Simulation summary

Crystal  Symmetry  Method  Remark  Formation energy per atom [eV/atom]
orthorhombic Au₄AgIn  #65  r2SCAN+SOC  doubtful: it includes the strain energy of another functional's geometry  -0.10
triclinic Cu₂HgSnS₂Se₂  #1  PET-OMat-S (machine-learned potential)  -  -0.27
tetragonal In₄PAs₂Sb  #82  rSCAN  doubtful: it includes the strain energy of another functional's geometry  -0.33
hexagonal Mg₇In  #187  MACE-MPA-0 (machine-learned potential)  -  -0.03
rhombohedral Mg₃IrO₆  #148  MACE-MPA-0 (machine-learned potential)  -  -2.00
rhombohedral CaS₂C₂O₆Br₆  #148  SOGGA  doubtful: it includes the strain energy of another functional's geometry  -0.97
Li7Nb12N24  P-1  PBEsol  doubtful  -0.60
tetragonal Fe₅Sn₇  #107  MS-PBEl  doubtful: it includes the strain energy of another functional's geometry  0.02
rhombohedral Bi₄SeS₂  #166  mBEEF  doubtful: it includes the strain energy of another functional's geometry  -0.17
monoclinic In₂CdTe₂  #11  PET-OMAD-S (machine-learned potential)  -  -0.17
cubic RbKCu₂H₄  #216  HSE06  -  -0.12
TeS2  P212121  r2SCAN+D3(BJ)  -  0.09
rhombohedral TiV₂C₂  #166  optB88-vdW  doubtful: it includes the strain energy of another functional's geometry  -0.71
Zr4S2Se5Te  P3m1  r2SCAN+D3(BJ)  -  -1.58
monoclinic K₂NaLiPbO₄  #8  RPA@r2SCAN  -  -1.46
rhombohedral C₃H₁₂AlN  #160  LDA  doubtful: it includes the strain energy of another functional's geometry  -0.20